Simulation summary

1. CoPtNi₂Ag₄ (I4mm, #107): HISS net magnetization 0.5 Bohr magnetons per atom
2. NaCl-type NpN: PBEsol+SOC net magnetization 1.1 Bohr magnetons per atom; vs experiment: saturation moment per atom 0.7 μB (NaCl type, extrapolated to 0 K)
3. TiFePt₂ (I4/mmm, #139): HSE12s net magnetization 0.9 Bohr magnetons per atom
4. Ni₇Pt₂ (P6̄2m, #189): BLYP net magnetization 0.6 Bohr magnetons per atom
5. Ru₃Ag₂NiAl₂ (P4/mmm, #123), on the lattice of Ru3Ir2NiAl2: r2SCAN (remark: doubtful: the run may have ended in a false, metastable or unconverged electronic or spin state) net magnetization 0.3 Bohr magnetons per atom
6. FePt₆Pd (P4/mmm, #123): PBEsol net magnetization 0.6 Bohr magnetons per atom
7. CaMgCo2Si2 (P-3m1), at 9 GPa: vdW-DF2 net magnetization 0.1 Bohr magnetons per atom
8. MnO₄ (P2/m, #10), spins alternating (001) planes: HSE06+D3(BJ) net magnetization 0.0 Bohr magnetons per atom
9. W₂Co₃Cu (R3̄m, #166): HSE12 net magnetization 1.2 Bohr magnetons per atom
10. AgFe₂SbTe₄ (I4̄2m, #121): PBEsol+SOC (remark: not the ground state) net magnetization 0.8 Bohr magnetons per atom
11. Sc₃Cu₄ (I4/mmm, #139), +1.6% biaxial strain in the (001) plane: rev-vdW-DF2 net magnetization 0.1 Bohr magnetons per atom
12. Co₂Ir₆Ni (Fmmm, #69), on the lattice of Co2Pt6Ni: r2SCAN net magnetization 0.5 Bohr magnetons per atom